DFT results

crystal; case; functional; remark; thermochemical threshold energy at 0 K [eV]
electron-induced loss of a singly charged iodine cation from gas-phase SnI3 leaving neutral SnI2 and 2 free electrons; -; r²SCAN-D4//ωB97X-D3(BJ); not checked against measurements; 11.56
Cl-loss channel forming CHI2⁻ in DEA to gaseous CHClI2; -; r²SCAN-D4//ωB97X-D3(BJ); not checked against measurements; 1.15
gas-phase dissociative electron attachment e⁻ + AsMe3 → AsMe2⁻ + CH3; -; B2GP-PLYP-D3(BJ)//ωB97X-D3(BJ); not checked against measurements; 2.07
gas-phase dissociative ionization e⁻ + Ru(allyl)(cod) → Ru(allyl) + cod⁺ + 2 e⁻; cod: 1,5-cyclooctadiene; PBE0-D3(BJ)//ωB97X-D3(BJ); not checked against measurements; 11.47
gas-phase ion-pair formation e⁻ + 4-ClC6H4NH2 → C6H5ClN⁺ (SMILES [NH]c1ccc(Cl)cc1) + H⁻ + e⁻; parent molecule: 4-chloroaniline; CCSD(T)//ωB97X-D3(BJ); not checked against measurements; 10.99
dissociative electron ionisation of isolated CoOBr2 to CoOBr⁺ + Br + 2e⁻ (cation rearranged); -; r²SCAN-D4//ωB97X-D3(BJ); not checked against measurements; 12.59
the gas-phase dissociative ionization e⁻ + TiF2(OH)2 → TiF(OH)2⁺ + F + 2 e⁻; -; ωB97M-V//ωB97X-D3(BJ); not checked against measurements; 13.67
H-loss channel forming Co(CO)2⁻ in DEA to gaseous CoH(CO)2; -; PBE0-D3(BJ)//ωB97X-D3(BJ); "not checked against measurements; a ground state's spin is unsure"; 1.28
gas-phase dissociative electron attachment e⁻ + Zn(NHMe)2 → Zn(NHMe)⁻ + NHMe; -; CCSD(T)//ωB97X-D3(BJ); not checked against measurements; 2.17
gas-phase dissociative electron attachment e⁻ + n-C4H10 → C2H5⁻ + C2H5; parent molecule: butane; CCSD(T)//ωB97X-D3(BJ); not checked against measurements; 3.93
the gas-phase dissociative ionization e⁻ + CH2(SiH3)2 → CH2SiH3 + SiH3⁺ + 2 e⁻; parent molecule: 1,3-disilapropane; PBE0-D3(BJ)//ωB97X-D3(BJ); not checked against measurements; 11.82
gas-phase dissociative ionization e⁻ + AuMe2 → AuMe + CH3⁺ + 2 e⁻; -; r²SCAN-D4//ωB97X-D3(BJ); not checked against measurements; 11.30